compound	symmetry	functional	result
Ba₂Ag₅Zn₅	Amm2, no. 38	r2SCAN	reflectance (450 nm) 58 %; reflectance (550 nm) 65 %; reflectance (633 nm) 69 %; reflectance (650 nm) 70 %
orthorhombic NH₄H₂PO₄	-	r²SCAN+rVV10	electron mass (along c) 0.55 m_e; electron mass (along a) 0.55 m_e; electron mass (along b) 0.57 m_e
La₂Pd₂In	Immm, no. 71	r2SCAN	colour CIELAB (L*) 76; colour CIELAB (a*) 1; colour CIELAB (b*) 11; colour CIELAB (C*) 11
Ag6InBi	Pmm2	r2SCAN	mean interband ε2 from 800 to 2500 nm 42
Cu₅Ag₄	I4/mmm, no. 139	r2SCAN	colour CIELAB (L*) 90; colour CIELAB (a*) 2; colour CIELAB (b*) 7; colour CIELAB (C*) 8
TaNi₂Te₃	P2₁/m, no. 11	r²SCAN+rVV10	reflectance (450 nm) 44 %; reflectance (550 nm) 41 %; reflectance (633 nm) 43 %; reflectance (650 nm) 43 %
CeCoIn5	P4/mmm	r2SCAN	width of hyperbolic range 0.00 eV; mean interband ε2 from 800 to 2500 nm 42
WOI₂Br₂	C2/m, no. 12	r²SCAN+rVV10	states at Fermi level with spin-orbit coupling 0.09 per eV per atom
Y₅RuRh₂	Pbam, no. 55	r2SCAN	mean Bader charge (Y) 1.45 e; mean Bader charge (Ru) -2.66 e; mean Bader charge (Rh) -2.29 e
SrCa₂MgF₈	P2/m, no. 10	r2SCAN	electron density of states mass 0.56 m_e; effective density of conduction states at 300 K 1e+19 per cm³; distance to the next conduction band 1.09 eV; hole mass 8.3 m_e; hole density of states mass 12 m_e; effective density of valence states at 300 K 1.1e+21 per cm³
SrMnOSe	P2₁/m, no. 11	r2SCAN	electrons per atom (filled shells, Mn 3d) 5.4; band centre from the valence band top (filled shells, Mn 3d) -2.42 eV; electrons per atom (filled shells, O 2p) 5.3; band centre from the valence band top (filled shells, O 2p) -2.70 eV; electrons per atom (filled shells, Se 4p) 5.1; band centre from the valence band top (filled shells, Se 4p) -2.80 eV
Sc₄Rh₃	R3̄m, no. 166	r2SCAN	states at the Fermi level per eV per atom of its element (Sc 3d) 0.68; states at the Fermi level per eV per atom of its element (Rh 4d) 0.12
C₁₂H₇Cl₃	Cc, no. 9	HSE06	computed band gap 4.04 eV
Sr₂La₂Mn₄O₁₁	I4/mmm, no. 139	r²SCAN+U	electrons per atom (filled shells, La 5d) 1.1; band centre from the Fermi level (filled shells, La 5d) -4.22 eV; electrons per atom (filled shells, La 4f) 0.2; band centre from the Fermi level (filled shells, La 4f) -3.23 eV; electrons per atom (filled shells, Mn 3d) 4.9; band centre from the Fermi level (filled shells, Mn 3d) -4.41 eV
CaLaMgNbO₆	Cm, no. 8	r2SCAN	electrons per atom (filled shells, O 2p) 5.0; band centre from the valence band top (filled shells, O 2p) -1.69 eV
MgTa₂Ru₃	P4/mmm, no. 123	r2SCAN	permittivity at 633 nm (ε1) 16; permittivity at 633 nm (ε2) 26